Calculations on CdZnSe2 [R3m] with DFT (PBE) yield an enthalpy of formation of -0.65 eV atom⁻¹. With PW91, we obtain for the neutral nitrogen interstitial in Nb (niobium metal) (32-atom simulation cell, with respect to the elemental phases) (remark: doubtful: it includes the strain energy of another functional's geometry) a formation energy E_f of -2.26 eV. With DFT (PBE), we obtain for Zn2InGa3O8 [Cm] a computed Eg of 1.10 eV. Calculations on the (101) surface of CuO (copper(II) oxide) [P42/mmc] (5.0 Å slab) with DFT (PBEsol) yield an E_vac − EF of 5.57 eV. When CuO (C2/c) is measured, the work function is 5.34 eV (photoemission). Calculations on Ba2BiNbO6 [I4/m] with SevenNet-0+D3(BJ) (machine-learned potential) yield an atomic volume of 16.0 Å3/atom. With DFT (PBEsol), we obtain for K2TlLi3I3Br3 [Cm] a polycrystalline shear wave velocity of 1.335 km/s and a Debye characteristic temperature from elastic data of 143.3 K. With HSE06 hybrid DFT, we obtain for a 2D sheet of Cr2Si2Te5S (remark: doubtful) a VBM depth below vacuum of 5.58 eV. With DFT (PBEsol), we obtain for the InAlAsSb (11-20) surface [R3m] (5.8 Å slab) (remark: doubtful: the cell's symmetry or starting geometry may have kept it from a lower structure) an E_vac − EF of 4.28 eV. With DFT (PBEsol), we obtain for a neutral H interstitial in Li [Im-3m] (54-atom cell) a density of states within about 0.4 eV of the Fermi energy of 0.465 states/eV per atom. With DFT (PBE), we obtain for the rutile-type iridium dioxide (100) surface (9.1 Å slab) an E_vac − EF of 6.26 eV. With DFT (PBE), we obtain for Cu2In2SSe3 [C2] a lattice parameter along the a axis of 13.00 Å, a lattice constant b of 5.784 Å, a lattice constant c of 5.789 Å and a β (conventional cell) of 116.4 deg. Calculations on Ca4SiI4 [P-43m] with HSE06 hybrid DFT yield a computed Eg of 1.13 eV. With DFT (PBE), we obtain for the (111) surface of L12 AuCu3 [Pm-3m] (8.6 Å film) a density of states within about 0.2 eV of the Fermi energy of 0.303 states/eV per atom. With DFT (PBEsol), we obtain for the MgZn3O4 (010) surface [Amm2] (3.9 Å slab) an average nearest-neighbour interatomic distance of 1.901 Å, a z_max − z_min of the slab's atomic positions of 2.706 Å and a shortest interatomic contact of 1.855 Å. With DFT (PBE), we obtain for a neutral vacant titanium site (site 1 of 2) in Ti2SiGe [Pmmm] (-1.2% biaxial strain in the (100) plane of the ordered structure, 32-atom supercell) a mean outward displacement of first-shell atoms from the defect site of -0.041 Å and a max. displacement of host atoms of 0.084 Å. With DFT (PBEsol), we obtain for the B19 WIr (100) surface (8.9 Å slab) a density of states within about 0.2 eV of the Fermi energy of 0.804 states/eV per atom.